DFT results

Task: estimate the DFT (r2SCAN) result for intermetallic Ir₂Ni [P3̄m1] (+0.75% biaxial strain parallel to (112̄0)).
Answer: lattice constant a 2.693 Å, lattice constant c 6.382 Å, density 18.47 g/cm³, mean distance to the nearest neighbour 2.582 Å, shortest distance from Ir to its first shell of neighbours 2.582 Å and longest distance from Ir to its first shell of neighbours 2.733 Å

Task: estimate the DFT-PBEsol result for NBT [R3] (remark: doubtful).
Answer: mean electron effective mass 1.51 electron masses

Q: What does BLYP give for In1 P1 Si1 [R3m]?
A: The volume is 25.6 Å³ per atom.

Task: estimate the QSGW result for selenium [C222₁] (uniaxial strain ε = -2% along [010]).
Answer: calculated band gap 1.87 eV
When unstrained Se (P3121) is measured, the band gap is 1.79 eV.

Task: estimate the DFT-PBEsol result for an isolated sheet of bismuthyl iodide (+2.25% in-plane biaxial strain).
Answer: electron affinity 5.08 eV

Q: What does PBEsol+DMFT give for Ba₂MnO₃ (barium manganese oxide) [P3̄m1] (at a pressure of 4 GPa)?
A: The calculated band gap is 3.67 eV.

Task: estimate the HSE06@PBE result for lanthanum lutetium oxide [P3m1].
Answer: calculated smallest direct gap 6.300 eV
Experiment gives LaLuO3 (perovskite, Pnma) an optical gap of 5.6 eV.

Q: What does DFT-PBEsol give for aluminum [R3̄m]?
A: The bulk modulus is 81 GPa.
In experiments on Al (Fm-3m), the bulk modulus is 75.2 GPa (isothermal).

Q: What does DFT (r2SCAN) give for intermetallic CoFe₃Ni₄ [P4/mmm] ([100]–[001] shear strain: +3%)?
A: The density of states within about 0.2 eV of the Fermi level is 0.598 states/eV per atom, the spin polarisation near the Fermi level is -59.40 % and the largest spin moment on one atom is 3.026 μB.

Q: What does DFT-PBEsol give for CsHAs2MoO9 [P21/c]?
A: The formation energy is -1.57 eV per atom.

Q: What does PET-OMat-S (machine-learned potential) give for YCuAlGa [Cmc21]?
A: The formation energy is -0.49 eV per atom.

Task: estimate the r2SCAN+D3(BJ) result for ZrSnPt₃Se₁₀ (zirconium tin platinum selenide) [P3m1] (under biaxial strain of +1.6% in the (0001) plane, other dimensions fixed).
Answer: density of states within about 0.4 eV of the Fermi level 0.153 states/eV per atom, energy relative to the unstrained cell 6.803 meV/atom and mean in-plane stress, positive in tension 2.883 GPa